S5SeW3, ultrathin sheet, uniaxial strain of +2.25% parallel to the shortest primitive vector by DFT (r2SCAN) (remark: doubtful) -> CBM depth below vacuum 3.94 eV
Ge2SeTe, ultrathin sheet by MS2 -> CBM depth below vacuum 3.73 eV
Ge2SbScSe5, sheet, -2% biaxial strain in its plane by WC (remark: doubtful) -> CBM depth below vacuum 4.11 eV
HfS6TiV, ultrathin sheet by r2SCAN+rVV10 -> CBM depth below vacuum 6.12 eV
MoSe2, sheet, +2.4% uniaxial strain in its plane, at right angles to a shortest lattice vector by HSE06@PBE -> CBM depth below vacuum 3.65 eV
S4Se2W3, ultrathin sheet, uniaxial strain of +3% parallel to the shortest primitive vector by HSE06@PBE (remark: doubtful) -> CBM depth below vacuum 3.20 eV
GeSSe, ultrathin sheet, fixed SnSSe cell by DFT-PBE (remark: doubtful) -> CBM depth below vacuum 5.93 eV
Sb2SnTe4, ultrathin sheet by vdW-DF -> CBM depth below vacuum 4.35 eV
titanium nitride iodide, ultrathin sheet, uniaxial strain of +4% parallel to the shortest primitive vector by PBE+U -> CBM depth below vacuum 5.11 eV
cadmium iodide, ultrathin sheet by PBE+D3 -> CBM depth below vacuum 3.87 eV
BiSbSe3, sheet, +3% biaxial strain in its plane by HSEsol -> CBM depth below vacuum 5.52 eV
SbScSeTe2, ultrathin sheet by HSE03 (remark: doubtful) -> CBM depth below vacuum 3.49 eV